{"formula": "H/GaN(10-10) (single adatom, bare surface)", "xc": "transition-state theory on r²SCAN+rVV10", "remark": "this method missed its lab check on barriers", "rate constant k_hop(25 °C) per path, second easiest direction [s⁻¹]": 2.8e-25, "rate constant k_hop(100 °C) per path, second easiest direction [s⁻¹]": 1.2e-17, "rate constant k_hop(250 °C) per path, second easiest direction [s⁻¹]": 6e-09, "rate constant k_hop(400 °C) per path, second easiest direction [s⁻¹]": 0.00044}
{"formula": "Ag/AlN(10-10) (single adatom, bare surface)", "xc": "transition-state theory on rev-vdW-DF2 with r²SCAN+rVV10's prefactor", "remark": "the same calculation in r2SCAN+rVV10 missed its lab check on barriers", "rate constant k_hop(25 °C) per path, second easiest direction [s⁻¹]": 18000, "rate constant k_hop(100 °C) per path, second easiest direction [s⁻¹]": 830000, "rate constant k_hop(250 °C) per path, second easiest direction [s⁻¹]": 6.7e+07, "rate constant k_hop(400 °C) per path, second easiest direction [s⁻¹]": 7.6e+08}
{"formula": "adsorbed Ru monomer on compressively strained Cu(110) (3%, biaxial)", "xc": "transition-state theory on r²SCAN+rVV10", "remark": "not checked against measurements; the adatom is metastable, as it's lower once it enters or rearranges the surface", "rate constant k_hop(25 °C) per path, second easiest direction [s⁻¹]": 1.8e-19, "rate constant k_hop(100 °C) per path, second easiest direction [s⁻¹]": 3.8e-13, "rate constant k_hop(250 °C) per path, second easiest direction [s⁻¹]": 6.1e-06, "rate constant k_hop(400 °C) per path, second easiest direction [s⁻¹]": 0.061}
{"formula": "As/InAs(110) (single adatom, bare surface)", "xc": "transition-state theory on PBEsol with r²SCAN+rVV10's prefactor", "remark": "the same calculation in r2SCAN+rVV10 missed its lab check on barriers", "rate constant k_hop(25 °C) per path, second easiest direction [s⁻¹]": 0.0061, "rate constant k_hop(100 °C) per path, second easiest direction [s⁻¹]": 5.9, "rate constant k_hop(250 °C) per path, second easiest direction [s⁻¹]": 15000, "rate constant k_hop(400 °C) per path, second easiest direction [s⁻¹]": 1.1e+06}